Computed values

At the ωB97X-D3(BJ) level, gaseous InMe2(CF3)⁻ (doublet, anion of: dimethyl(trifluoromethyl)indium) shows an In partial atomic charge (Hirshfeld) of 0.13 e, a Hirshfeld charge on each CH3 ligand of -0.33 e, a Hirshfeld partial charge of the trifluoromethyl (CF₃) ligand of -0.48 e, a net Hirshfeld spin population at the In site of 0.74, a Hirshfeld spin population ρ_spin of each coordinated methyl group of 0.1 and a Hirshfeld spin density on the CF3 group of 0.07.
At the ωB97X-D3(BJ) level, gaseous InH3(CO)⁺ (doublet, in loosely held pieces, cation of: carbonyltrihydridoindium) shows an In partial atomic charge (Hirshfeld) of 0.73 e, a lowest Hirshfeld partial charge on any H atom of -0.04 e, a most positive stockholder (Hirshfeld) charge of any H atom of 0.14 e, a net Hirshfeld spin population at the In site of 0.17, a lowest Hirshfeld atomic spin density among the H atoms of 0.02 and a maximum Hirshfeld net spin (α − β) at any one hydrogen centre of 0.80.
According to ωB97X-D3(BJ), gaseous InMe(vinyl) (name: methyl(vinyl)indium) has an In partial atomic charge (Hirshfeld) of 0.40 e, a methyl ligand charge (Hirshfeld) of -0.19 e, a net Hirshfeld charge of the vinyl fragment of -0.21 e, a net Hirshfeld spin population at the In site of 0.71, a Hirshfeld spin population of the methyl group of 0.15 and a sum of Hirshfeld atomic spin populations over the vinyl ligand of 0.14.
At the ωB97X-D3(BJ) level, gaseous InMe3(NCMe)⁺ (doublet, cation of: (acetonitrile)trimethylindium) shows an In partial atomic charge (Hirshfeld) of 0.67 e, a least positive partial charge on a single methyl ligand from Hirshfeld population analysis of -0.07 e, a most positive Hirshfeld partial charge among the CH3 ligands of 0.19 e, a Hirshfeld charge on the acetonitrile ligand of 0.28 e, a net Hirshfeld spin population at the In site of 0.12 and a lowest Hirshfeld spin population among the CH3 ligands of 0.04.
According to ωB97X-D3(BJ), gaseous InF3(OMe2)⁺ (doublet, in loosely held pieces, cation of: (dimethyl ether)trifluoroindium) has an In partial atomic charge (Hirshfeld) of 1.05 e, a lowest Hirshfeld partial charge on any F atom of -0.31 e, a most positive stockholder (Hirshfeld) charge of any F atom of -0.28 e, a net Hirshfeld spin population at the In site of 0.00, a lowest Hirshfeld atomic spin density among the F atoms of 0.00 and a maximum Hirshfeld net spin (α − β) at any one fluorine centre of 0.01.
At the ωB97X-D3(BJ) level, gaseous InF3 (name: indium trifluoride) shows an In partial atomic charge (Hirshfeld) of 0.99 e and a Hirshfeld charge per F atom of -0.33 e.
At the ωB97X-D3(BJ) level, gaseous InCl2Br⁺ (doublet, cation of: bromodichloroindium) shows an In partial atomic charge (Hirshfeld) of 0.83 e, a lowest Hirshfeld partial charge on any Cl atom of -0.05 e, a most positive stockholder (Hirshfeld) charge of any Cl atom of 0.01 e, a Br partial atomic charge (Hirshfeld) of 0.21 e, a net Hirshfeld spin population at the In site of 0.01 and a lowest Hirshfeld atomic spin density among the Cl atoms of 0.00.
At the ωB97X-D3(BJ) level, gaseous InMe(NH2)⁻ (singlet, anion of: amido(methyl)indium) (remark: a structure keeps a stray imaginary mode) shows an In partial atomic charge (Hirshfeld) of -0.16 e, a methyl ligand charge (Hirshfeld) of -0.42 e and a Hirshfeld partial charge on the amido ligand of -0.42 e.
According to ωB97X-D3(BJ), gaseous In(OH)3⁻ (doublet, anion of: trihydroxoindium) has an In partial atomic charge (Hirshfeld) of 0.28 e, a partial charge per OH ligand by Hirshfeld partitioning of -0.43 e, a net Hirshfeld spin population at the In site of 0.74 and a spin population on each coordinated hydroxide from Hirshfeld analysis of 0.09.
At the ωB97X-D3(BJ) level, gaseous InO(OH)⁻ (doublet, anion of: hydroxooxoindium) shows an In partial atomic charge (Hirshfeld) of 0.08 e, a Hirshfeld charge on the terminal O atom bonded to the central In of -0.64 e, an OH group charge (Hirshfeld) of -0.45 e, a net Hirshfeld spin population at the In site of 0.41, a Hirshfeld Nα − Nβ for the terminal O on the central In of 0.54 and an integrated spin density on the OH ligand (Hirshfeld partitioning) of 0.05.
According to ωB97X-D3(BJ), gaseous In(SH)3⁻ (doublet, anion of: tris(sulfanyl)indium) has an In partial atomic charge (Hirshfeld) of 0.14 e, a Hirshfeld charge of each hydrosulphide ligand of -0.38 e, a net Hirshfeld spin population at the In site of 0.66 and a Hirshfeld spin population on each sulfanyl ligand of 0.12.
At the ωB97X-D3(BJ) level, gaseous InMe2(OSiH3) (name: dimethyl(siloxo)indium) shows an In partial atomic charge (Hirshfeld) of 0.69 e, a Hirshfeld charge on each CH3 ligand of -0.14 e and a Hirshfeld charge on the siloxo ligand of -0.41 e.
According to ωB97X-D3(BJ), gaseous InBr3(py)⁻ (doublet, anion of: tribromo(pyridine)indium) has an In partial atomic charge (Hirshfeld) of 0.48 e, a Hirshfeld charge per Br atom of -0.34 e, a Hirshfeld charge on the pyridine ligand of -0.49 e, a net Hirshfeld spin population at the In site of 0.02, a Hirshfeld atomic spin population of each Br of 0.00 and a Hirshfeld spin population on the pyridine ligand of 0.98.
At the ωB97X-D3(BJ) level, gaseous InH(OtBu)⁻ (singlet, anion of: (tert-butoxo)hydridoindium) shows an In partial atomic charge (Hirshfeld) of -0.13 e, a Hirshfeld charge on the terminal H atom bonded to the central In of -0.27 e and a net Hirshfeld charge on the OtBu ligand of -0.60 e.
At the ωB97X-D3(BJ) level, gaseous InH2(NH3) (name: amminedihydridoindium) shows an In partial atomic charge (Hirshfeld) of 0.12 e, a partial charge (Hirshfeld) per terminal H on the central In of -0.17 e, a Hirshfeld ligand charge q(NH₃) of 0.23 e, a net Hirshfeld spin population at the In site of 0.79, a Hirshfeld spin population on each terminal H atom bonded to the central In of 0.09 and a Hirshfeld spin on the ammonia ligand of 0.04.
According to ωB97X-D3(BJ), gaseous In(CF3)3 (name: tris(trifluoromethyl)indium) has an In partial atomic charge (Hirshfeld) of 0.60 e and a Hirshfeld charge on each trifluoromethyl ligand of -0.20 e.
According to ωB97X-D3(BJ), gaseous InEtCl (name: chloro(ethyl)indium) has an In partial atomic charge (Hirshfeld) of 0.42 e, a total Hirshfeld charge of the C₂H₅ ligand of -0.09 e, a Cl partial atomic charge (Hirshfeld) of -0.33 e, a net Hirshfeld spin population at the In site of 0.60, an ethyl ligand spin population from Hirshfeld analysis of 0.32 and a net Hirshfeld spin population at the Cl site of 0.07.
According to ωB97X-D3(BJ), gaseous InHMe⁻ (singlet, anion of: hydrido(methyl)indium) has an In partial atomic charge (Hirshfeld) of -0.28 e, a Hirshfeld charge on the terminal H atom bonded to the central In of -0.29 e and a methyl ligand charge (Hirshfeld) of -0.43 e.
According to ωB97X-D3(BJ), gaseous InMe2(NEtMe)⁻ (doublet, anion of: (ethylmethylamido)dimethylindium) has an In partial atomic charge (Hirshfeld) of 0.17 e, a Hirshfeld charge on each CH3 ligand of -0.34 e, a Hirshfeld charge on the NEtMe ligand of -0.48 e, a net Hirshfeld spin population at the In site of 0.69, a Hirshfeld spin population ρ_spin of each coordinated methyl group of 0.09 and a sum of Hirshfeld atomic spin populations over the ethylmethylamido ligand of 0.12.
According to ωB97X-D3(BJ), gaseous InMe2(OMe)⁺ (doublet, cation of: methoxodimethylindium) has an In partial atomic charge (Hirshfeld) of 0.80 e, a Hirshfeld charge on each CH3 ligand of -0.02 e, a Hirshfeld charge of the OMe group of 0.25 e, a net Hirshfeld spin population at the In site of 0.01, a Hirshfeld spin population ρ_spin of each coordinated methyl group of 0.01 and a Hirshfeld ρ_spin(OCH₃) of 0.98.
At the ωB97X-D3(BJ) level, gaseous InMeF⁺ (singlet, cation of: fluoro(methyl)indium) shows an In partial atomic charge (Hirshfeld) of 1.11 e, a methyl ligand charge (Hirshfeld) of 0.14 e and a F partial atomic charge (Hirshfeld) of -0.26 e.
At the ωB97X-D3(BJ) level, gaseous In(NCO)2 (name: bis(isocyanato)indium) shows an In partial atomic charge (Hirshfeld) of 0.69 e, a Hirshfeld charge on each isocyanato ligand of -0.35 e, a net Hirshfeld spin population at the In site of 0.71 and a Hirshfeld spin population on each isocyanato ligand of 0.15.
According to ωB97X-D3(BJ), gaseous InCl3(OMe2)⁺ (doublet, cation of: trichloro(dimethyl ether)indium) has an In partial atomic charge (Hirshfeld) of 0.71 e, a lowest Hirshfeld partial charge on any Cl atom of -0.13 e, a most positive stockholder (Hirshfeld) charge of any Cl atom of 0.03 e, a Hirshfeld charge on the dimethyl ether ligand of 0.37 e, a net Hirshfeld spin population at the In site of 0.01 and a lowest Hirshfeld atomic spin density among the Cl atoms of 0.00.
According to ωB97X-D3(BJ), gaseous InF3(C2H4) (name: (ethylene)trifluoroindium) has an In partial atomic charge (Hirshfeld) of 0.81 e, a Hirshfeld charge per F atom of -0.36 e and a total Hirshfeld charge of the C2H4 fragment of 0.26 e.